DFT results

Formula & Case & Functional & Remark & Result \\
\hline
amorphous In-Ga-Zn oxide (In:Ga:Zn = 2:1:2) & metal with a share of the trapped electrons at interstitial H (charge -1; with two electrons trapped on metals) & LAK ΔSCF on r²SCAN geometries & not checked against measurements; a learned potential made the glass; without the cell's charged background, about 0.2 eV higher per unit of positive charge; most sites may ionize in a larger cell; some sites aren't minima in HSE06; most sites include a lasting rearrangement of the glass; most sites are probably less stable than at charge +1 & mean shift in In 3d core-electron binding energy (ΔCEBE) across 19 sites where the atom is indium, measured from that element's average in the defect-free film -0.50 eV; lowest In 3d binding energy shift among 19 In sites with respect to the In average in the defect-free film -0.94 eV; highest In 3d core-level shift among 19 In sites, relative to the mean In 3d binding energy of the defect-free film -0.08 eV; In 3d BE shift vs. the defect-free film's In mean (average of the 10 sites with 4 O as bonded neighbors) -0.59 eV; In 3d BE shift vs. the defect-free film's In mean (average of the 8 sites with 5 O as bonded neighbors) -0.38 eV \\
amorphous InGaZnO_x (In/Ga/Zn molar ratio 4/1/1) & In atom (with a share of the trapped electrons; neighbours O at 2.10, 2.22, 2.28 and 2.31 Å; nearest metal Ga at 2.90 Å; 1.8 Å from the defect) at an O vacancy (charge 0; the missing O was bonded to 3 In and 1 Ga; nearest metals Ga at 1.5 Å, In at 1.8 Å, In at 2.3 Å, In at 2.8 Å and In at 3.8 Å) & r²SCAN ΔSCF & not checked against measurements; a learned potential made the glass & ΔBE(In 3d) relative to the In mean in the defect-free film -0.05 eV \\
a-InGaZnO$_{4}$ (low density, 5.53 g/cc) & In atom (neighbours O at 2.06, 2.19, 2.24 and 2.32 Å; H at 1.73 Å; nearest metal Zn at 2.94 Å; 1.73 Å from the defect) at an O vacancy holding one H (charge +1; as H on metal; the missing O was bonded to 3 Ga and 1 Zn; nearest metals Ga at 2.1 Å, Zn at 2.2 Å, Ga at 2.4 Å, Ga at 2.5 Å and Ga at 3.1 Å) & LAK ΔSCF on r²SCAN geometries & not checked against measurements; a learned potential made the glass; the structure isn't a minimum in HSE06; without the cell's charged background, about 0.2 eV higher per unit of positive charge & ΔBE(In 3d) relative to the In mean in the defect-free film 0.21 eV \\
amorphous InGaZnO_x (In/Ga/Zn molar ratio 1/3/2) & random atom, free of defects & HSE06 ΔSCF on r²SCAN geometries & not checked against measurements; a learned potential made the glass & In 3d BE shift vs. the defect-free film's In mean (highest of 12 sites) 0.17 eV; 1σ spread of the In 3d core-level binding-energy shift over 12 sites 0.23 eV; In 3d BE shift vs. the defect-free film's In mean (average of the 6 sites with 5 O as bonded neighbors) -0.13 eV; In 3d BE shift vs. the defect-free film's In mean (average of the 5 sites with 6 O as bonded neighbors) -0.29 eV; mean O 1s binding energy of 48 sites minus that of all O atoms in the defect-free film 0.00 eV; XPS binding-energy shift of O 1s from the oxygen average in the defect-free film (lowest value among 48 sites) -0.88 eV \\
amorphous InGaZnO_x (In/Ga/Zn molar ratio 1/1/2) & In atom (with a share of the trapped electrons; neighbours O at 2.13, 2.15, 2.19 and 2.31 Å; nearest metal Zn at 2.72 Å; 4.12 Å from the defect) at interstitial H (charge -1; as a hydroxyl; nearest metals Zn at 2.5 Å, In at 2.6 Å, Zn at 2.6 Å, Zn at 2.9 Å and Zn at 3.0 Å) & LAK ΔSCF on r²SCAN geometries & not checked against measurements; a learned potential made the glass; it may ionize in a larger cell; metals trap two of the electrons, and in HSE06 such forms are almost never as stable as charge +1; includes a lasting rearrangement of the glass; without the cell's charged background, about 0.2 eV higher per unit of positive charge & ΔBE(In 3d) relative to the In mean in the defect-free film -0.68 eV \\
amorphous InGaZnO_x (In/Ga/Zn molar ratio 2/1/3) & In atom (neighbours O at 2.11, 2.23, 2.24, 2.25 and 2.62 Å; H at 1.73 Å; nearest metal Ga at 3.12 Å; 1.73 Å from the defect) at interstitial H (charge -1; as H on metal; nearest metals In at 1.7 Å, Ga at 2.6 Å, Zn at 2.7 Å, Ga at 2.8 Å and Zn at 3.1 Å) & r²SCAN ΔSCF & not checked against measurements; a learned potential made the glass; usually not the lowest form at this charge; includes a lasting rearrangement of the glass; without the cell's charged background, about 0.2 eV higher per unit of positive charge & ΔBE(In 3d) relative to the In mean in the defect-free film -0.06 eV \\
a-Al$_{2}$O$_{3}$/a-In$_{3}$GaZn$_{2}$O$_{8}$ stack & In atom (bonded to 5 O at 2.05 to 2.18 Å; 2.5 Å from the defect's centre; 5.0 Å into the amorphous In3GaZn2O8 from the interface) at an O vacancy with added F (charge +1; 2.6 Å into the amorphous In3GaZn2O8 from the interface) in a stack & HSE06 ΔSCF & atoms' shifts narrowly missed their lab check; one small model of the interface & In 3d core-level shift with respect to the mean binding energy in the interior of a-In$_{3}$GaZn$_{2}$O$_{8}$ without the defect 0.34 eV \\
amorphous InGaZnO_x (In/Ga/Zn molar ratio 3/1/1) & In atom (neighbours O at 2.05, 2.08, 2.11, 2.19 and 2.33 Å; nearest metal In at 3.17 Å; 2.08 Å from the defect) at an O vacancy (charge +2; the missing O was bonded to 1 In and 2 Ga; nearest metals Ga at 2.0 Å, In at 2.1 Å, Ga at 2.3 Å, Zn at 2.7 Å and In at 3.4 Å) & r²SCAN ΔSCF & not checked against measurements; a learned potential made the glass; without the cell's charged background, about 0.2 eV higher per unit of positive charge & ΔBE(In 3d) relative to the In mean in the defect-free film 0.36 eV \\
In-Ga-O in the amorphous phase (In:Ga at. ratio 3:1) & In atom (neighbours O at 2.06, 2.07, 2.11, 2.19 and 2.26 Å; nearest metal Ga at 3.04 Å), pristine, quenched model 4 & LAK ΔSCF on r²SCAN geometries & not checked against measurements; a learned potential made the glass & ΔBE(In 3d) relative to the In mean in the defect-free film 0.14 eV \\
In-Ga-O in the amorphous phase (In:Ga at. ratio 2:1) & In atom (with a share of the trapped electrons; neighbours O at 2.19, 2.30, 2.31, 2.38 and 2.53 Å; nearest metal In at 3.03 Å; 1.86 Å from the defect) at an O vacancy (charge 0; the missing O was bonded to 4 In; nearest metals In at 1.9 Å, In at 2.1 Å, In at 2.2 Å, In at 2.6 Å and In at 3.6 Å) & LAK ΔSCF on r²SCAN geometries & not checked against measurements; a learned potential made the glass; it may ionize in a larger cell & ΔBE(In 3d) relative to the In mean in the defect-free film -0.40 eV \\
In-Ga-O in the amorphous phase (In:Ga at. ratio 1:1) & In atom (with a share of the trapped electrons; neighbours O at 2.07, 2.13, 2.20 and 2.22 Å; nearest metal Ga at 2.99 Å; 1.97 Å from the defect) at an O vacancy (charge 0; the missing O was bonded to 3 In; nearest metals In at 1.8 Å, In at 2.0 Å, In at 2.0 Å, Ga at 3.2 Å and In at 3.6 Å) & r²SCAN ΔSCF & not checked against measurements; a learned potential made the glass & ΔBE(In 3d) relative to the In mean in the defect-free film 0.19 eV \\
In-Ga-O in the amorphous phase (In:Ga at. ratio 1:2) & In atom (with a share of the trapped electrons; neighbours O at 2.11, 2.17, 2.19, 2.24 and 2.27 Å; nearest metal In at 2.75 Å; 6.0 Å from the defect) at an O vacancy holding one H (charge -1; as H on metal; the missing O was bonded to 4 Ga; nearest metals Ga at 1.7 Å, Ga at 2.0 Å, Ga at 2.2 Å, Ga at 2.2 Å and Ga at 3.3 Å) & r²SCAN ΔSCF & not checked against measurements; a learned potential made the glass; it may ionize in a larger cell; metals trap two of the electrons, and in HSE06 such forms are almost never as stable as charge +1; without the cell's charged background, about 0.2 eV higher per unit of positive charge & ΔBE(In 3d) relative to the In mean in the defect-free film -0.98 eV \\
amorphous In-Ga-Zn oxide (In:Ga:Zn = 1:3:6) & In atom (neighbours O at 2.17, 2.17, 2.19, 2.21, 2.21 and 2.24 Å; nearest metal Zn at 2.97 Å), defect-free, quenched sample 1 & HSE06 ΔSCF on r²SCAN geometries & not checked against measurements; a learned potential made the glass & ΔBE(In 3d) relative to the In mean in the defect-free film -0.16 eV \\
amorphous In-Ga-Zn oxide (In:Ga:Zn = 2:1:1) & In atom (with a share of the trapped electrons; neighbours O at 2.12, 2.15, 2.18 and 2.29 Å; nearest metal Ga at 2.66 Å; 1.68 Å from the defect) at an O vacancy holding one H (charge -1; as H on metal; the missing O was bonded to 3 In and 1 Zn; nearest metals Ga at 1.6 Å, In at 1.7 Å, In at 2.4 Å, Zn at 3.0 Å and In at 3.6 Å) & HSE06 ΔSCF on r²SCAN geometries & not checked against measurements; a learned potential made the glass; metals trap two of the electrons, and in HSE06 such forms are almost never as stable as charge +1; without the cell's charged background, about 0.2 eV higher per unit of positive charge & ΔBE(In 3d) relative to the In mean in the defect-free film -0.56 eV \\
bixbyite In$_{2}$O$_{3}$ & vacancy-C pair (V$_\text{O}$–C$_\text{O}$), charge 0, atom: In with 4 O at 2.09 to 2.31 Å and 1 C at 2.12 Å, 2.1 Å from the defect & PBEsol ΔSCF on r²SCAN geometries & such values missed their lab check, which had only other elements & In 3d BE shift referenced to the same crystallographic site in the pristine host -0.29 eV; In 3d XPS chemical shift vs. the mean of all indium sites in the defect-free crystal -0.28 eV \\
amorphous InGaZnO_x (In/Ga/Zn molar ratio 3/2/1) & In atom (with a share of the trapped electrons; neighbours O at 2.16, 2.18, 2.21 and 2.37 Å; nearest metal In at 2.92 Å; 2.87 Å from the defect) at interstitial H (charge -1; as a hydroxyl; nearest metals Ga at 2.4 Å, In at 2.8 Å, In at 2.9 Å, In at 3.1 Å and Ga at 3.1 Å) & HSE06 ΔSCF on r²SCAN geometries & not checked against measurements; a learned potential made the glass; metals trap two of the electrons, and in HSE06 such forms are almost never as stable as charge +1; includes a lasting rearrangement of the glass; without the cell's charged background, about 0.2 eV higher per unit of positive charge & ΔBE(In 3d) relative to the In mean in the defect-free film -0.23 eV \\
amorphous InGaZnO_x (In/Ga/Zn molar ratio 3/1/2) & In atom (with a share of the trapped electrons; neighbours O at 2.08, 2.11, 2.24 and 2.27 Å; nearest metal In at 2.81 Å; 5.21 Å from the defect) at interstitial H (charge -1; as a hydroxyl; nearest metals In at 2.6 Å, In at 2.6 Å, Ga at 2.7 Å, Zn at 2.8 Å and In at 3.1 Å) & HSE06 ΔSCF on r²SCAN geometries & not checked against measurements; a learned potential made the glass; it may ionize in a larger cell; metals trap two of the electrons, and in HSE06 such forms are almost never as stable as charge +1; without the cell's charged background, about 0.2 eV higher per unit of positive charge & ΔBE(In 3d) relative to the In mean in the defect-free film -0.34 eV \\
Al2O3 on cation-terminated In0.5Ga0.5As(001) & In atom (bonded to 3 As at 2.57 to 2.58 Å; 3.1 Å from the defect's centre; 3.7 Å into the In0.5Ga0.5As from the interface) at an As vacancy (charge +1; 1.9 Å into the In0.5Ga0.5As from the interface) in a stack & r²SCAN ΔSCF on HSE06 geometries & atoms' shifts narrowly missed their lab check; one small model of the interface; the alloy is an ordered stand-in; not converged with the cell's size & ΔE$_{B}$(In 3d) with respect to the mean E$_{B}$ inside the In$_{0.5}$Ga$_{0.5}$As without the defect 0.59 eV \\
amorphous InGaZnO_x (In/Ga/Zn molar ratio 5/1/3) & In atom (neighbours O at 2.15, 2.25, 2.31, 2.38 and 2.43 Å; H at 1.85 Å; nearest metal Zn at 2.90 Å; 1.74 Å from the defect) at an O vacancy holding one H (charge -1; as H on metal; the missing O was bonded to 3 In and 1 Zn; nearest metals In at 1.7 Å, Zn at 2.1 Å, In at 2.5 Å, In at 2.6 Å and In at 3.4 Å) & HSE06 ΔSCF on r²SCAN geometries & not checked against measurements; a learned potential made the glass; it may ionize in a larger cell; metals trap two of the electrons, and in HSE06 such forms are almost never as stable as charge +1; without the cell's charged background, about 0.2 eV higher per unit of positive charge & ΔBE(In 3d) relative to the In mean in the defect-free film 0.07 eV \\
amorphous InGaZnO_x (In/Ga/Zn molar ratio 4/2/3) & In atom (neighbours O at 2.08, 2.12, 2.13, 2.24 and 2.25 Å; nearest metal Ga at 3.19 Å; 2.34 Å from the defect) at an O vacancy (charge +2; the missing O was bonded to 2 In and 1 Ga; nearest metals In at 2.3 Å, In at 2.3 Å, Ga at 2.4 Å, Zn at 2.6 Å and Zn at 3.4 Å) & r²SCAN ΔSCF & not checked against measurements; a learned potential made the glass; without the cell's charged background, about 0.2 eV higher per unit of positive charge & ΔBE(In 3d) relative to the In mean in the defect-free film 0.63 eV \\
amorphous InGaZnO_x (In/Ga/Zn molar ratio 10/1/1) & In atom (with a share of the trapped electrons; neighbours O at 2.16, 2.23, 2.33 and 2.64 Å; nearest metal In at 3.03 Å; 3.27 Å from the defect) at an O vacancy holding one H (charge -1; as H on metal; the missing O was bonded to 2 In and 1 Ga; nearest metals Ga at 2.0 Å, In at 2.7 Å, In at 3.0 Å, In at 3.1 Å and In at 3.4 Å) & r²SCAN ΔSCF & not checked against measurements; a learned potential made the glass; it may ionize in a larger cell; metals trap two of the electrons, and in HSE06 such forms are almost never as stable as charge +1; includes a lasting rearrangement of the glass; without the cell's charged background, about 0.2 eV higher per unit of positive charge & ΔBE(In 3d) relative to the In mean in the defect-free film -0.50 eV \\
amorphous In-Ga oxide (In:Ga = 1:5) & In atom (with a share of the trapped electrons; neighbours O at 2.10, 2.10, 2.37 and 2.57 Å; nearest metal In at 2.84 Å; 3.3 Å from the defect) at interstitial H (charge -1; as a hydroxyl; nearest metals Ga at 2.6 Å, Ga at 2.6 Å, In at 2.8 Å, Ga at 3.1 Å and Ga at 3.1 Å) & LAK ΔSCF on r²SCAN geometries & not checked against measurements; a learned potential made the glass; metals trap two of the electrons, and in HSE06 such forms are almost never as stable as charge +1; without the cell's charged background, about 0.2 eV higher per unit of positive charge & ΔBE(In 3d) relative to the In mean in the defect-free film -0.56 eV \\
amorphous InGaZnO_x (In/Ga/Zn molar ratio 1/2/1) & In atom (neighbours O at 2.06, 2.12, 2.18, 2.31 and 2.63 Å; H at 1.76 Å; nearest metal Ga at 3.12 Å; 1.76 Å from the defect) at an O vacancy holding two H (charge +2; as one H on metal and a hydroxyl; the missing O was bonded to 2 In, 1 Ga and 1 Zn; nearest metals Zn at 2.0 Å, Ga at 2.1 Å, In at 2.5 Å, In at 2.9 Å and Ga at 3.2 Å) & LAK ΔSCF on r²SCAN geometries & not checked against measurements; a learned potential made the glass; without the cell's charged background, about 0.2 eV higher per unit of positive charge & ΔBE(In 3d) relative to the In mean in the defect-free film 0.08 eV \\
In-Zn-O in the amorphous phase (In:Zn at. ratio 1:5) & In atom (with a share of the trapped electrons; neighbours O at 2.17, 2.22 and 2.27 Å; nearest metal Zn at 2.80 Å; 4.38 Å from the defect) at interstitial H (charge -1; as a hydroxyl; nearest metals Zn at 2.4 Å, Zn at 2.4 Å, Zn at 2.6 Å, Zn at 2.8 Å and Zn at 2.9 Å) & LAK ΔSCF on r²SCAN geometries & not checked against measurements; a learned potential made the glass; it may ionize in a larger cell; metals trap two of the electrons, and in HSE06 such forms are almost never as stable as charge +1; includes a lasting rearrangement of the glass; without the cell's charged background, about 0.2 eV higher per unit of positive charge & ΔBE(In 3d) relative to the In mean in the defect-free film -0.43 eV \\